First-principles data

InGaS3 [R-3] / PBE+D3(BJ) / volume: 20.2 Å³ per atom
Sn3Ge [C2/m, no. 12], +0.75% uniaxial strain along [100] / SevenNet-0 (machine-learned potential) (remark: doubtful: it relaxed to a cell whose proportions differ from the given one's by over 8%) / energy relative to the unstrained cell: 0.407 meV/atom / uniaxial stress, positive in tension: 0.666 GPa
RbNiF3 [Pm-3m] / PBEsol / electron effective mass: 2.24 electron masses
rock-salt MgSe [Fm-3m] / PBEsol / electron effective mass: 0.28 electron masses
MnWCoNi [Fmmm, no. 69], +1.5% biaxial strain in the (001) plane, other dimensions held / r²SCAN / density of states at the Fermi level: 1.069 states/eV per atom / energy relative to the unstrained cell: 11.07 meV/atom / mean in-plane stress, positive in tension: 9.820 GPa
rock-salt hafnium carbide / PBEsol / bulk modulus: 255 GPa; vs expt.: bulk modulus 241 GPa (298 K)
B3As2Sb [Imm2, no. 44], Cm order / PBE0@PBE / theoretical band gap: 2.05 eV
Mg2SnGeO6 [R3, no. 146], at 8 GPa / PBEsol (remark: without LO-TO splitting) / highest zone-center phonon: 689 cm⁻¹